Simulation summary

crystal, symmetry, system, method, remark, result, measured
As2O3, "P31c, No. 159", at a pressure of 5 GPa, DFT-r2SCAN, -, static dielectric constant 11.2, "As2O3 (senarmontite type, Fd-3m) at ambient pressure: static permittivity = 3.3"
Mg2HgSeTe2, "Cm, No. 8", -, r²SCAN+rVV10, doubtful, mh* (harmonic average over directions) 0.612 m₀, -
LuO2, "C2/m, No. 12", -, DFT-PBEsol, -, computed energy gap 3.67 eV, -
RbAuC2, "P4/mmm, No. 123", in the KAuC2 lattice, DFT-HSE06, -, computed energy gap 2.96 eV, -
Al2S2Te, "I41md, No. 109", -, DFT-r2SCAN, doubtful: two programs disagree under PBEsol, mean atomic volume 25.8 Å³/atom, -
MnPd2Pb, "Fm-3m, No. 225", (001) plane strained biaxially by +1.2%, r²SCAN+SOC, -, net spin moment 1.12 μB/atom, -
CdSnP2, "I-42d, No. 122", in the CdGeP2 lattice, DFT-r2SCAN, -, average nearest-neighbor distance 2.437 Å; ⟨d⟩ from the Sn site to its 4 NNs 2.428 Å, -
ordered Na2AuP0.5As0.5, "Amm2, No. 38", -, DFT-HSE06, -, computed direct band gap 0.800 eV, -
ordered LiInS0.5Te1.5, "C2, No. 5", -, DFT-PBEsol, -, mean atomic volume 29.5 Å³/atom, -
ZrAuAg2, "I4/mmm, No. 139", -, DFT-HSE06, -, mean atomic volume 18.3 Å³/atom, -
ordered Ga0.25Al0.75Sb0.75As0.25, "Pmm2, No. 25", (100) plane strained biaxially by +0.75%, PBE0-1/3, -, mean atomic volume 27.6 Å³/atom, -
HgZn2Te3, "P3m1, No. 156", strained +3.6% in shear between [1-100] and [11-20], PET-OMAD-S (machine-learned potential), without LO-TO splitting, maximum zone-center phonon frequency (no LO-TO splitting) 184 1/cm, -